Computed values

TaNb2MoC2 [P3m1], Zr(Ta) center, 1 in 4 by r²SCAN+rVV10 -> average DOS within approximately ±0.4 eV of the Fermi level 0.370 states/eV per atom
ordered W1.5Mo0.5SiC3 [P3m1], V(W)^{0} center (site 2 of 3), 48-atom cell by r²SCAN+SOC -> average DOS within approximately ±0.4 eV of the Fermi level 0.388 states/eV per atom
ordered YTe0.5Se0.5 [R3m] by HSE06 (remark: doubtful: the average over energy may be far from the value at the Fermi level itself, and can even change the other way) -> average DOS within approximately ±0.4 eV of the Fermi level 0.287 states/eV per atom
HfCo6Zn5 [Cmmm] by PBEsol+SOC -> average DOS within approximately ±0.4 eV of the Fermi level 1.197 states/eV per atom
copper germanium telluride [Imm2] by r2SCAN -> average DOS within approximately ±0.4 eV of the Fermi level 0.199 states/eV per atom
Sc3NiAl5 [P31m], neutral Ar interstitial, 27-atom cell by r2SCAN -> average DOS within approximately ±0.4 eV of the Fermi level 0.364 states/eV per atom
L12 TiPd3, As(Pd) center, 1 in 24 by PBEsol -> average DOS within approximately ±0.4 eV of the Fermi level 0.892 states/eV per atom
PtCd4 [I4/m] by SOGGA -> average DOS within approximately ±0.4 eV of the Fermi level 0.262 states/eV per atom
LaYAgCu [P4mm] by PBEsol -> average DOS within approximately ±0.4 eV of the Fermi level 0.911 states/eV per atom
IrPt2CuAl8 [C222], V(Pt)^{0} center (next to 8 Al and 2 Ir), 36-atom cell by r2SCAN -> average DOS within approximately ±0.4 eV of the Fermi level 0.376 states/eV per atom
AuCu4Si [C2/m], Cu(Au)^{0} center, 24-atom cell by r²SCAN+SOC (remark: doubtful) -> average DOS within approximately ±0.4 eV of the Fermi level 0.338 states/eV per atom
TaW4 [I4/m], W(Ta)^{0} center, 25-atom cell by r²SCAN+SOC -> average DOS within approximately ±0.4 eV of the Fermi level 0.342 states/eV per atom
LaNb2Ni9 [C2/m] by vdW-DF -> average DOS within approximately ±0.4 eV of the Fermi level 1.133 states/eV per atom
TaNb5As2P4 [Cm], neutral As vacancy (site 1 of 2), 36-atom cell by PBEsol -> average DOS within approximately ±0.4 eV of the Fermi level 0.359 states/eV per atom
ScZn2 [P63/mmc] by HSE06 -> average DOS within approximately ±0.4 eV of the Fermi level 0.559 states/eV per atom
TaNb2CN2 [P3m1], V(C)^{0} center (site 1 of 2), 48-atom cell by optB88-vdW -> average DOS within approximately ±0.4 eV of the Fermi level 0.339 states/eV per atom
Nb2CrFe3 [R-3m], Cu(Cr) center, 1 in 4 by PBEsol -> average DOS within approximately ±0.4 eV of the Fermi level 1.261 states/eV per atom, DOS spin polarization near EF -8.65 %, cell spin magnetic moment 8.37 μB, maximum local spin moment 0.966 μB
LTO lanthanum cuprate, Cr(Cu) center, 1 in 4 by r²SCAN+rVV10 -> average DOS within approximately ±0.4 eV of the Fermi level 0.073 states/eV per atom, DOS spin polarization near EF 5.11 %, cell spin magnetic moment 3.001 μB, maximum local spin moment 2.459 μB
Sc8C2N3 [C2/m] by HSE06 (remark: doubtful: the average over energy may be far from the value at the Fermi level itself, and can even change the other way) -> average DOS within approximately ±0.4 eV of the Fermi level 0.279 states/eV per atom
Sc4ZrN4 [I4/m], V(Zr)^{0} center, 36-atom cell by PBEsol -> average DOS within approximately ±0.4 eV of the Fermi level 0.354 states/eV per atom
CoAl5 [P-3m1] by AM05+SOC -> average DOS within approximately ±0.4 eV of the Fermi level 0.519 states/eV per atom, maximum local spin moment 0.529 μB, max. abs. orbital moment on a single atom 0.018 μB
YLuHf4C3N3 [P2/m] by HSE06 -> average DOS within approximately ±0.4 eV of the Fermi level 0.119 states/eV per atom
PdNi7 [P4/mmm], Pt substituting for Ni (site 3 of 4), 7.14% Pt by BEEF-vdW -> average DOS within approximately ±0.4 eV of the Fermi level 1.441 states/eV per atom, DOS spin polarization near EF -64.68 %, cell spin magnetic moment 9.067 μB, maximum local spin moment 0.690 μB
CoPdNi2 [Cm] by SOGGA -> average DOS within approximately ±0.4 eV of the Fermi level 1.257 states/eV per atom, DOS spin polarization near EF -64.18 %, maximum local spin moment 1.786 μB
cupric oxide [I4/m], Al(Cu) center, 1 in 16 by PBEsol -> average DOS within approximately ±0.4 eV of the Fermi level 0.558 states/eV per atom
Hf2TlC MAX phase, N(C) center, 1 in 8 by mBEEF -> average DOS within approximately ±0.4 eV of the Fermi level 0.255 states/eV per atom
Ra2CaPtO6 [Fm-3m], Cl substituting for O, 1 in 24 by PBEsol (remark: doubtful: the cell isn't fully relaxed) -> average DOS within approximately ±0.4 eV of the Fermi level 0.629 states/eV per atom
Ti4ZnGe7 [I-4m2], Si substituting for Ge (site 3 of 5), 7.14% Si by PBEsol -> average DOS within approximately ±0.4 eV of the Fermi level 0.388 states/eV per atom
ZrTi3N [Pm-3m] by r²SCAN+SOC -> average DOS within approximately ±0.4 eV of the Fermi level 0.922 states/eV per atom
RhMn3Te8 [R-3m] by PBEsol -> average DOS within approximately ±0.4 eV of the Fermi level 0.466 states/eV per atom, DOS spin polarization near EF 24.27 %, maximum local spin moment 3.615 μB
Rb2NaHgF6 [Fm-3m] by HSEsol (remark: doubtful: the cells may differ in a second way, such as a distortion that only some of them made, so their differences needn't come from the stated change) -> average DOS within approximately ±0.4 eV of the Fermi level 0.484 states/eV per atom
Ni2Ge [P63/mmc], Ta substituting for Ge, 8.33% Ta by PBEsol -> average DOS within approximately ±0.4 eV of the Fermi level 0.559 states/eV per atom